{"compound": "InP(110) slab", "system": "12.5 Å thick", "method": "DFT-PBEsol", "mean distance to the nearest neighbour [Å]": 2.523, "distance between the film's outermost nuclei [Å]": 10.87, "shortest distance between two atoms [Å]": 2.508}
{"compound": "rock salt NbC(110) slab", "space_group": "Fm-3m, no. 225", "system": "6.3 Å thick", "method": "DFT-PBEsol", "mean distance to the nearest neighbour [Å]": 2.114, "distance between the film's outermost nuclei [Å]": 4.682, "shortest distance between two atoms [Å]": 2.069}
{"compound": "tetragonal In2Ga(001) slab", "space_group": "I4/mmm, no. 139", "system": "6.3 Å thick", "method": "DFT-PBEsol", "mean distance to the nearest neighbour [Å]": 3.054, "distance between the film's outermost nuclei [Å]": 4.037, "shortest distance between two atoms [Å]": 3.054}
{"compound": "L11 PtCu(11-20) slab", "system": "5.5 Å thick", "method": "DFT-PBE", "mean distance to the nearest neighbour [Å]": 2.594, "distance between the film's outermost nuclei [Å]": 4.015, "shortest distance between two atoms [Å]": 2.577}
{"compound": "tetragonal RuNiSi4(101) slab", "space_group": "P4/mmm, no. 123", "system": "6.4 Å thick", "method": "DFT (r2SCAN)", "mean distance to the nearest neighbour [Å]": 2.303, "distance between the film's outermost nuclei [Å]": 4.466, "shortest distance between two atoms [Å]": 2.243}
{"compound": "InTe", "space_group": "Fm-3m", "system": "(001) surface, 9.4 Å film", "method": "DFT-PBE", "mean distance to the nearest neighbour [Å]": 3.118, "distance between the film's outermost nuclei [Å]": 6.658, "shortest distance between two atoms [Å]": 3.090}
{"compound": "VReSi4", "space_group": "C2/m", "system": "(100) surface, 7.7 Å film", "method": "DFT-PBE", "mean distance to the nearest neighbour [Å]": 2.526, "distance between the film's outermost nuclei [Å]": 6.381, "shortest distance between two atoms [Å]": 2.508}
{"compound": "AlTaO4", "system": "(001) film, about 10 Å thick, with Te for the outermost O", "method": "DFT-PBEsol", "mean distance to the nearest neighbour [Å]": 2.017, "height between the outermost atoms [Å]": 11.15, "distance from a replaced site to the nearest atom of the rest of the film [Å]": 2.605}